Simulation summary

When K2PtCl4(001) (P4/mmm) covered by YN(100) (Fm-3m) is calculated with r2SCAN+rVV10, the interfacial work of separation is 0.266 J/m2, the shortest film–substrate distance is 2.72 Å and the dipole potential step across the interface is 1.81 eV.

We ran DFT (r2SCAN) on Au on amorphous HfO2 (remark: a learned potential made the glass) and found that its vacuum work function of the separated metal slab is 5.12 eV and its work of adhesion Wad for rigid separation is 0.464 J/m2.

Experimentally, the interface of Ge with ZnSe has a valence band offset of 1.4 eV (in size, average value, amorphous and crystalline Ge, photoemission). We ran HSE06 + spin-orbit coupling on the ZnSe/Ge heterojunction, (110) orientation, at the in-plane lattice constant of GaAs0.6875P0.3125 and found that its valence band offset Ev(ZnSe) − Ev(Ge) is -1.58 eV, its calculated energy gap of ZnSe is 2.34 eV and its calculated energy gap of Ge is 0.628 eV.

We ran r2SCAN+rVV10 with HSE06 band edges on ThO2(111) (Fm-3m) on a Ge(111) (Fd-3m) substrate and found that its valence band offset Ev(ThO2) − Ev(Ge) is -2.10 eV and its conduction band offset Ec(ThO2) − Ec(Ge) is 3.26 eV.

We ran HSE06 with r2SCAN's spin-orbit shift on GaSe on BiClTe and found that its calculated energy gap of BiClTe is 1.54 eV and its calculated energy gap of GaSe is 2.98 eV.

We ran DFT (r2SCAN) on amorphous SiO2/HfO2 with an oxide layer of Al (remark: a learned potential made the glass) and found that its Vt shift is 0.183 V, its thickness gain is 1.96 Å and its energy difference ΔE per cation relative to the parent oxide crystal is 0.407 eV.

When 1L-MgBr2/1L-In2Se3-tet is calculated with r2SCAN+rVV10, the adhesion energy is 9.90 meV/Å², the d_int is 3.61 Å and the interlayer dipole step is -0.0435 eV.

When Pnma Ca2Ge(011) on I-42d CuGaS2(110) is calculated with r2SCAN+rVV10, the interfacial work of separation is 1.36 J/m2, the shortest film–substrate distance is 2.39 Å and the dipole potential step across the interface is -1.87 eV.

When the Ta(100)/single-layer Bi2Te3 junction is calculated with r2SCAN+rVV10 (remark: the sheet didn't stay whole), the work of adhesion W_adh for rigid separation is 4.33 J/m2, the interlayer spacing at the contact is 1.87 Å, the work function Φ of the contact is 3.86 eV and the vacuum level change (sheet-covered minus bare surface) is 0.815 eV.

When monolayer GaS on TiSe2 is calculated with r2SCAN+rVV10, the work of adhesion W_adh for rigid separation is 0.273 J/m2, the interlayer spacing at the contact is 3.24 Å, the work function Φ of the contact is 5.52 eV and the vacuum level change (sheet-covered minus bare surface) is -0.142 eV.

We ran r2SCAN+rVV10 on Al2O3(11-23) (R-3c) covered by KF(100) (Fm-3m) and found that its interfacial work of separation is 1.33 J/m2, its shortest film–substrate distance is 1.74 Å and its dipole potential step across the interface is -1.80 eV.

We ran r2SCAN+rVV10 with HSE06 band edges on ZnGa2S4(100) (I-4) on a BaSb2O6(10-12) (P-31m) substrate and found that its valence band offset Ev(ZnGa2S4) − Ev(BaSb2O6) is 0.816 eV and its conduction band offset Ec(ZnGa2S4) − Ec(BaSb2O6) is -0.476 eV.

We ran r2SCAN+rVV10 on KF(100) (Fm-3m) covered by PtAs2(100) (Pa-3) and found that its interfacial work of separation is 0.227 J/m2, its shortest film–substrate distance is 3.41 Å and its dipole potential step across the interface is 0.488 eV.

When Ge(100) (Fd-3m) covered by CoCr2O4(100) (Fd-3m) is calculated with r2SCAN+rVV10, the interfacial work of separation is 1.38 J/m2, the shortest film–substrate distance is 1.81 Å and the dipole potential step across the interface is 0.804 eV.

When the In0.1875Al0.3125Ga0.5As/InGaAs (In fraction 0.25) heterojunction, (001) orientation, at the in-plane lattice constant of GaAs is calculated with HSE06 + spin-orbit coupling, the conduction band offset Ec(In0.25Ga0.75As) − Ec(In0.1875Al0.3125Ga0.5As) is -0.393 eV, the valence band offset Ev(In0.1875Al0.3125Ga0.5As) − Ev(In0.25Ga0.75As) is -0.207 eV, the calculated energy gap of In0.1875Al0.3125Ga0.5As is 1.55 eV and the calculated energy gap of In0.25Ga0.75As is 0.950 eV.

When NdGa2(10-11) (P6/mmm) covered by BaNbO3(110) (Pm-3m) is calculated with r2SCAN+rVV10, the interfacial work of separation is 1.56 J/m2, the shortest film–substrate distance is 2.28 Å and the contact potential difference V_CPD is -0.960 eV.

When Si3N4(0001) (P63/m) covered by La2O3(0001) (P-3m1) is calculated with r2SCAN+rVV10, the interfacial work of separation is 3.20 J/m2, the shortest film–substrate distance is 1.68 Å and the dipole potential step across the interface is -2.21 eV.

When 1L-WS2/1L-WSSe is calculated with r2SCAN+rVV10, the adhesion energy is 18.0 meV/Å², the d_int is 3.54 Å and the interlayer dipole step is 0.0420 eV.

We ran r2SCAN+rVV10 on C(111) (Fd-3m) covered by TmIn3(100) (Pm-3m), coincidence cell 3 and found that its shortest film–substrate distance is 2.25 Å.

We ran r2SCAN+rVV10 on LaZn(110) (Pm-3m) covered by PdSi(011) (Pnma) and found that its interfacial work of separation is 2.64 J/m2, its shortest film–substrate distance is 2.42 Å and its contact potential difference V_CPD is 1.71 eV.

When K2Pt(110) (Fm-3m) covered by BiAlO3(11-20) (R3c) is calculated with r2SCAN+rVV10, the interfacial work of separation is 1.30 J/m2, the shortest film–substrate distance is 2.47 Å and the dipole potential step across the interface is 1.48 eV.

We ran r2SCAN+rVV10 with HSE06 band edges on 1L-MoSTe/1L-PbI2 (remark: this method failed a lab check: barrier for holes) and found that its valence band offset Ev(PbI2) − Ev(MoSTe) is -2.04 eV.

When CdZnTe2(100) (P-4m2) [zincblende (110)] covered by BaZnOS(110) (Cmcm) is calculated with r2SCAN+rVV10, the interfacial work of separation is 0.629 J/m2, the shortest film–substrate distance is 1.94 Å and the dipole potential step across the interface is -0.496 eV.

When an Yb3Si5/InGaAs2(001) stack is calculated with r2SCAN with HSE06 band edges (remark: this method failed a lab check: a barrier's change between two contacts on one III–V crystal; this method failed a lab check: a barrier's change between two nitrides or other such compounds on Si or Ge), the barrier height ΦBn is -0.0976 eV and the barrier height ΦBp is 0.616 eV.